Calculated properties

| crystal | space group | system | functional | remark | ΔE_sub [eV] |
|---|---|---|---|---|---|
| MoWTaP3 | P3m1, trigonal | As(P) defect (next to 3 Ta and 3 W), 1 in 12 | r2SCAN+D3(BJ)+SOC | doubtful: it includes the strain energy of another functional's geometry | 0.99 |
| InGaAsSb | R3m | Be substituting for Ga, 1 in 7 | DFT-LDA | - | 0.41 |
| ordered GaP0.2As0.8 | Cm, monoclinic | Sn(As) defect (site 3 of 4), 1 in 12 | SevenNet-0 (machine-learned potential) | - | 1.03 |
| CaF2-type platinum dialuminide | - | Pb(Al) defect, 1 in 16 | GGA-PBEsol | doubtful: it includes the strain energy of another functional's geometry | 1.71 |
| Ga2SeS | P-6m2 | As substituting for Se, 1 in 8 | PBE+D3(BJ) | - | 1.68 |
| ZnTe | F-43m | As substituting for Te, 1 in 16 | SevenNet-0 (machine-learned potential) | - | 0.86 |
| VMo3N4 | P-3m1 | Ti substituting for V, 1 in 4 | GGA-PBE | doubtful: it includes the strain energy of another functional's geometry | -1.01 |
| Ga2PdLi | Fm-3m, cubic | Cu(Pd) defect, 1 in 8 | GGA-PBEsol | - | 1.32 |
| Zn3Cd2MgO6 | Cm, monoclinic | In(Cd) defect (site 2 of 2), 1 in 6 | r²SCAN | - | -0.65 |
| zinc silicon phosphide (ZnSiP2) | R3m, rhombohedral | Ge(P) defect (next to 1 Si and 3 Zn), 1 in 14 | SevenNet-0 (machine-learned potential) | - | 0.79 |
| Al2B3As5 | Cm, monoclinic | S(As) defect (site 4 of 5), 1 in 15 | SevenNet-0 (machine-learned potential) | - | 0.29 |
| ScAlN2 | R-3m | C substituting for N, 1 in 14 | r²SCAN | doubtful: it includes the strain energy of another functional's geometry | 4.33 |
| antiferroelectric orthorhombic lead hafnate | - | Sb(Pb) defect (4-fold site), 1 in 8 | GGA-PBEsol | - | 1.92 |
| Mg2Si | Fm-3m | Sb substituting for Mg, 1 in 32 | GGA-PBE | doubtful: it includes the strain energy of another functional's geometry | 1.54 |
| PtPdGeSi | P21/m | Sb substituting for Ge, 1 in 8 | GGA-PBE | doubtful: it includes the strain energy of another functional's geometry | 0.80 |
| ZnMgSiO4 | Imma, orthorhombic | Al(Si) defect, 1 in 8 | r²SCAN | - | 0.47 |